DFT results

AlCpI2 adsorbed on Al/Ni-terminated NiAl(110) by rev-vdW-DF2 (remark: some starts fell apart, so it may be short-lived) => change in zero-point vibrational energy (ZPVE) upon adsorption -0.03 eV, q_Bader(ads) 0.00 e, work-function difference between the surface with and without the adsorbate, one adsorbate per 0.94 nm² -0.25 eV, top harmonic vibrational frequency of the adsorbed species 3129 cm-1
AlH2(acac) adsorbed on the Cu(111) surface, acac: acetylacetonate by rev-vdW-DF2 (remark: some starts fell apart, so it may be short-lived) => change in zero-point vibrational energy (ZPVE) upon adsorption -0.03 eV, q_Bader(ads) 0.29 e, work-function difference between the surface with and without the adsorbate, one adsorbate per 0.9 nm² -1.46 eV, top harmonic vibrational frequency of the adsorbed species 3117 cm-1
Al(CH3)2Cl adsorbed on the Al/Rh-terminated RhAl(110) surface by rev-vdW-DF2 => change in zero-point vibrational energy (ZPVE) upon adsorption 0.03 eV, q_Bader(ads) 0.17 e, work-function difference between the surface with and without the adsorbate, one adsorbate per 1.01 nm² -0.12 eV, top harmonic vibrational frequency of the adsorbed species 3015 cm-1
MoBr3 on Mo(321) by rev-vdW-DF2 (remark: some starts fell apart, so it may be short-lived) => change in zero-point vibrational energy (ZPVE) upon adsorption 0.02 eV, q_Bader(ads) -1.12 e, work-function difference between the surface with and without the adsorbate, one adsorbate per 1.11 nm² 0.01 eV, top harmonic vibrational frequency of the adsorbed species 196 cm-1
adsorbed SiH2Br2 on silicon-terminated MoSi2(10-11) (hexagonal polymorph) by rev-vdW-DF2 => change in zero-point vibrational energy (ZPVE) upon adsorption 0.01 eV, q_Bader(ads) -0.01 e, work-function difference between the surface with and without the adsorbate, one adsorbate per 1.07 nm² -0.31 eV, top harmonic vibrational frequency of the adsorbed species 2209 cm-1
atomic Br adsorbed on Si-terminated C49-TiSi2(021) (axes a < c < b) by rev-vdW-DF2 => change in zero-point vibrational energy (ZPVE) upon adsorption 0.02 eV, q_Bader(ads) -0.60 e, work-function difference between the surface with and without the adsorbate, one adsorbate per 1.36 nm² -0.10 eV, top harmonic vibrational frequency of the adsorbed species 174 cm-1
Ru(10-15) with adsorbed cyclo-CH2CH2CH2CHCH by rev-vdW-DF2 => change in zero-point vibrational energy (ZPVE) upon adsorption -0.03 eV, q_Bader(ads) -0.19 e, work-function difference between the surface with and without the adsorbate, one adsorbate per 1.35 nm² -0.58 eV, top harmonic vibrational frequency of the adsorbed species 3028 cm-1
SiI3OC(CH3)(CHC(CH3)(O)) on CoSi2(110) terminated by both Co and Si by rev-vdW-DF2 (remark: a lower, chelated state may have been missed) => change in zero-point vibrational energy (ZPVE) upon adsorption -0.01 eV, q_Bader(ads) -1.35 e, work-function difference between the surface with and without the adsorbate, one adsorbate per 1.62 nm² -0.88 eV, top harmonic vibrational frequency of the adsorbed species 3034 cm-1
HI adsorbed on W(110) by rev-vdW-DF2 => change in zero-point vibrational energy (ZPVE) upon adsorption 0.02 eV, q_Bader(ads) -0.06 e, work-function difference between the surface with and without the adsorbate, one adsorbate per 1.14 nm² -0.52 eV, top harmonic vibrational frequency of the adsorbed species 1570 cm-1
iPr-dad adsorbed on Al/Co-terminated CoAl(110), iPr-dad: 1,4-diisopropyl-1,4-diazabutadiene by rev-vdW-DF2 => change in zero-point vibrational energy (ZPVE) upon adsorption 0 eV, q_Bader(ads) -1.63 e, work-function difference between the surface with and without the adsorbate, one adsorbate per 1.6 nm² -0.75 eV, top harmonic vibrational frequency of the adsorbed species 3013 cm-1
Ni(acac)2 adsorbed on Si-terminated NiSi2(111), acac: acetylacetonate by rev-vdW-DF2 => change in zero-point vibrational energy (ZPVE) upon adsorption -0.06 eV, q_Bader(ads) -0.82 e, work-function difference between the surface with and without the adsorbate, one adsorbate per 1.54 nm² -1.18 eV, top harmonic vibrational frequency of the adsorbed species 3103 cm-1
cyclo[C(CH3)(SiH3)CHCHCHCH] adsorbed on Sc/Si-terminated ScSi(010) (axes c < a < b) by rev-vdW-DF2 (remark: the program warned about an electronic state) => change in zero-point vibrational energy (ZPVE) upon adsorption -0.06 eV, q_Bader(ads) -1.18 e, work-function difference between the surface with and without the adsorbate, one adsorbate per 1.16 nm² 0.36 eV, top harmonic vibrational frequency of the adsorbed species 3108 cm-1
CH3CH(CH3)NH2 on the Ni/Si-terminated NiSi(010) surface (b < a < c setting) by rev-vdW-DF2 => change in zero-point vibrational energy (ZPVE) upon adsorption 0.06 eV, q_Bader(ads) -0.06 e, work-function difference between the surface with and without the adsorbate, one adsorbate per 1.16 nm² -1.04 eV, top harmonic vibrational frequency of the adsorbed species 3255 cm-1
MeCpH adsorbed on Rh(211), MeCpH: 1-methylcyclopentadiene by rev-vdW-DF2 => change in zero-point vibrational energy (ZPVE) upon adsorption 0.02 eV, q_Bader(ads) -0.04 e, work-function difference between the surface with and without the adsorbate, one adsorbate per 1.07 nm² -0.80 eV, top harmonic vibrational frequency of the adsorbed species 3099 cm-1
CO adsorbed on the Co/Si-terminated CoSi(100) surface by rev-vdW-DF2 => change in zero-point vibrational energy (ZPVE) upon adsorption 0.08 eV, q_Bader(ads) -0.24 e, work-function difference between the surface with and without the adsorbate, one adsorbate per 1.17 nm² 0.23 eV, top harmonic vibrational frequency of the adsorbed species 1983 cm-1
HF adsorbed on Ir(111) by rev-vdW-DF2 => change in zero-point vibrational energy (ZPVE) upon adsorption 0.02 eV, q_Bader(ads) -0.07 e, work-function difference between the surface with and without the adsorbate, one adsorbate per 1.03 nm² 0.62 eV, top harmonic vibrational frequency of the adsorbed species 3611 cm-1
surface-bound CH2NH on (001)-oriented, Mo/N-terminated beta-phase Mo2N by rev-vdW-DF2 => change in zero-point vibrational energy (ZPVE) upon adsorption 0.02 eV, q_Bader(ads) -0.84 e, work-function difference between the surface with and without the adsorbate, one adsorbate per 1.08 nm² -0.29 eV, top harmonic vibrational frequency of the adsorbed species 3325 cm-1
NO on Pt(111) by rev-vdW-DF2 => change in zero-point vibrational energy (ZPVE) upon adsorption 0.07 eV, q_Bader(ads) -0.38 e, work-function difference between the surface with and without the adsorbate, one adsorbate per 1.29 nm² 0.05 eV, top harmonic vibrational frequency of the adsorbed species 1481 cm-1
SiCl3F adsorbed on Si-terminated NbSi2(10-12) by rev-vdW-DF2 => change in zero-point vibrational energy (ZPVE) upon adsorption 0.02 eV, q_Bader(ads) -0.05 e, work-function difference between the surface with and without the adsorbate, one adsorbate per 1.53 nm² 0.06 eV, top harmonic vibrational frequency of the adsorbed species 899 cm-1
C2H6(ads) on Mo5Si3(110) with Si termination by rev-vdW-DF2 => change in zero-point vibrational energy (ZPVE) upon adsorption 0.01 eV, q_Bader(ads) -0.04 e, work-function difference between the surface with and without the adsorbate, one adsorbate per 1.01 nm² -0.07 eV, top harmonic vibrational frequency of the adsorbed species 3005 cm-1
CH2NH/HfSi(210) (Si termination, lattice parameters b < c < a) by rev-vdW-DF2 => change in zero-point vibrational energy (ZPVE) upon adsorption 0.07 eV, q_Bader(ads) -1.24 e, work-function difference between the surface with and without the adsorbate, one adsorbate per 1.07 nm² -0.31 eV, top harmonic vibrational frequency of the adsorbed species 3308 cm-1
HCHO adsorbed on Si-terminated PtSi(011) (axes b < a < c) by rev-vdW-DF2 => change in zero-point vibrational energy (ZPVE) upon adsorption 0.11 eV, q_Bader(ads) -1.33 e, work-function difference between the surface with and without the adsorbate, one adsorbate per 1.58 nm² -0.13 eV, top harmonic vibrational frequency of the adsorbed species 3002 cm-1
CH3CHCH2 adsorbate on IrSi(011) with Si termination, indexed with axes b < a < c by rev-vdW-DF2 => change in zero-point vibrational energy (ZPVE) upon adsorption 0.04 eV, q_Bader(ads) -0.70 e, work-function difference between the surface with and without the adsorbate, one adsorbate per 1.57 nm² -0.22 eV, top harmonic vibrational frequency of the adsorbed species 2988 cm-1
CH3CH2CH3 on Ni(111) by rev-vdW-DF2 => change in zero-point vibrational energy (ZPVE) upon adsorption -0.01 eV, q_Bader(ads) -0.03 e, work-function difference between the surface with and without the adsorbate, one adsorbate per 0.85 nm² -0.37 eV, top harmonic vibrational frequency of the adsorbed species 2996 cm-1